Simulation summary

Formula	Space group	System	Functional	Enthalpy of formation [eV/atom]	experimental value
TiAl3-type Pd3Tl	I4/mmm	-	r2SCAN	-0.24	-
Li3BiO3	P-3	-	HSE06	-1.63	-
ZrFe6Sn6	P6/mmm	-	r2SCAN	-0.04	-
LuMn6Ge6	P6/mmm	-	PBE	-0.29	-
RbYZnTe3	Cmcm	-	PBE	-1.10	-
Lu3InO6	R3	-	HSE06	-3.11	-
cubic Lu2Ge2O7	-	-	PBEsol	-2.68	-
MnPt(CN)2	Cmcm	-	r2SCAN	0.04	-
CaZrIr4	F-43m	-	PBE	-0.57	-
La4Ni3	I-43d	-	PBEsol	-0.21	-
CsAg2H3	P6/mmm	-	r2SCAN	0.03	-
TiMn3P2	P2_1/m	-	r2SCAN	-0.79	-
Sr2GaRuO6	P4/mmm	-	r2SCAN	-2.27	-
RbKLaTaO5	P4/nmm	-	r2SCAN	-2.90	-
Ti2Co	I4/mcm	-	PBE	-0.27	-
CsCuP2S6	C2	-	r2SCAN+rVV10	-0.54	-
Hf3Zr2SnSb3	Cmcm	-	r2SCAN	-0.61	-
RbV2NS2	P4/mmm	-	r2SCAN+rVV10	-1.34	-
Cs2NaBiO3	R3m	-	HSEsol	-1.30	-
K2LiAlF6	P6_3mc	-	PBE	-3.19	-
CaY2O4	Fd-3m	-	PBE	-3.36	-
RbWF7	R3	-	r2SCAN	-2.98	-
KSc(SO4)2	R3	-	PBE0	-2.14	-
FeNbBr6	C2	-	PBE+U	-0.82	-
alpha-MoCl3	C2/m	-	r2SCAN+U+rVV10	-1.31	formation enthalpy = -403.3 kJ/mol (α, 298.15 K)
Cs2NaTlH6	Fm-3m	-	PBE0	0.00	-
CuZnMnO4	Imma	-	r2SCAN+U	-1.54	-
As	I4/mmm	-	PBE	0.19	As (yellow): formation enthalpy = 15 kJ/mol (298 K, relative to grey As)
YCoSn	P-62m	-	r2SCAN+rVV10	-0.46	-
Li3BN2	I4/mmm	-	r2SCAN+rVV10	-0.89	Li3BN2 (phase not stated): formation enthalpy = -534.5 kJ/mol (298 K, oxide melt solution calorimetry)
LuZrCo2Si6	Cmcm	non-spin-polarized	r2SCAN	-0.60	-
CeCrO2N	Pnma	-	r2SCAN	-2.44	-